{"formula": "an O vacancy with added Se near the interface of amorphous SiO2 on amorphous InGaZnO4", "case": "1.3 Å into the amorphous InGaZnO4 from interface 1", "xc": "HISS", "remark": "one site in one model; the glass itself may hold the carrier; includes a wider rearrangement of the stack; the same calculation in HSE06 missed its lab check", "(+2/0) charge transition level above the a-InGaZnO4 VBM [eV]": 2.60}
{"formula": "V_Ga in the near-interface region of an amorphous Al2O3/amorphous InGaZnO4 heterostructure", "case": "a-InGaZnO4 side of interface 1, d = 2.2 Å", "xc": "TASK", "remark": "one site in one model; includes a wider rearrangement of the stack; the same calculation in HSE06 missed its lab check", "(+1/0) charge transition level above the a-InGaZnO4 VBM [eV]": 1.25}